Simulation summary

[HSE06@PBE] Ga3AlP2As2 (space group Pmm2), -1% axial strain in the [001] direction: calculated bandgap = 1.86 eV
[PBE+D3(BJ)] MoWSe4 (space group P-3m1), +1.2% uniaxial strain along [11-20]: average transverse strain = -0.213 %
[r2SCAN] YLuSi2O7 (space group C2/m), biaxially strained by -1.5% in the (100) plane, cell otherwise fixed: average nearest-neighbour interatomic distance = 1.725 Å, minimum distance from Y to its nearest neighbors = 2.213 Å, maximum distance from Y to its first-shell neighbors = 2.301 Å
[GFN1-xTB (tight binding)] beta-Si3N4 (space group P63/m), +0.5% biaxial strain in the (10-10) plane: orientationally averaged effective hole mass (harmonic average) = 1.666 m₀, E(ε) − E(0) = 0.608 meV per atom, average in-plane stress (tensile positive) = 1.712 GPa
[revPBE] Cs2ZnS2 (space group Ibam): volume = 35.1 Å³/atom
[PET-OMat-S (machine-learned potential)] Ga4PAs2Sb (space group Pmm2): VRH shear modulus G = 36.88 GPa, E_VRH = 91.12 GPa, Voigt-Reuss-Hill Poisson ratio ν_VRH = 0.235, calculated Vickers hardness (empirical relation) = 5.570 GPa, longitudinal wave velocity of the polycrystalline aggregate = 4.646 km s⁻¹, transverse wave speed cT in a polycrystalline solid = 2.734 km s⁻¹
[HSE06] CdI2, freestanding sheet: calculated bandgap = 3.52 eV
[LDA] Mo: near-Fermi-level density of states (DOS, window half-width ≈ 0.2 eV) = 0.620 states/eV per atom, average band velocity magnitude at EF = 8.178 10⁵ m/s
[PBEsol] HgZnS2 (space group P3m1), -1% uniaxial strain along [11-20] (remark: doubtful: the gap is so narrow that the bands may be crossed or inverted): calculated bandgap = 0.13 eV
[PBEsol] WP (space group P-6m2): near-Fermi-level density of states (DOS, window half-width ≈ 0.2 eV) = 0.374 states/eV per atom, average band velocity magnitude at EF = 6.938 10⁵ m/s
[PBEsol] NbVO5 (space group Cm), biaxially strained by -0.8% in the (001) plane: lowest ω_opt(Γ) (< 0 if imaginary) = 103.4 cm-1, ⟨ε∞⟩ = 5.693, static refractive index n(0) averaged over directions = 2.386
[PBEsol] InBeAs (space group P63/mmc): volume = 19.9 Å³/atom
[vdW-DF-cx] TaNbO4 (space group P21/c): near-Fermi-level density of states (DOS, window half-width ≈ 0.4 eV) = 0.745 states/eV per atom
[PBE+U] V2WO8 (space group Cm): net spin moment = 0.00 Bohr magnetons per atom
[r2SCAN] InAl5P6 (space group Cm): calculated bandgap = 1.73 eV
[WC] InLiSe (space group P4/mmm) (remark: doubtful: it includes the strain energy of another functional's geometry): formation enthalpy = -0.49 eV atom⁻¹